DFT results

* ordered Rb<sub>0.5</sub>Na<sub>1.5</sub>O (space group P6/mmm, no. 191): r2SCAN+D3(BJ) calculated band-gap energy 0.28 eV
* rutile niobium dioxide (space group P4<sub>2</sub>/mnm, no. 136): DFT-PBE density of states N(E) averaged over approximately E<sub>F</sub> ± 0.2 eV 0.521 states/eV per atom, shear modulus (VRH average) 99.31 GPa, aggregate Young's modulus Y (VRH) 261.2 GPa, second-order elastic constant C<sub>11</sub> 322.7 GPa, second-order elastic constant C<sub>12</sub> 231.8 GPa, second-order elastic constant C<sub>13</sub> 166.2 GPa [observed: NbO2 (tetragonal, I41/a): shear modulus 97.19 GPa (296 K, Hill average from single-crystal constants, ultrasonic pulse)]
* ordered Sn<sub>0.5</sub>Ge<sub>0.5</sub>Sb<sub>2</sub>Te<sub>4</sub> (space group C2/m, no. 12): DFT-PBE minimum first-shell distance around Te 2.971 angstrom, longest Te bond length in the first coordination shell 3.360 angstrom
* Ni<sub>3</sub>SO<sub>6</sub> (space group R3, no. 146): PET-OMat-S (machine-learned potential) average volume per atom 9.4 Å^3/atom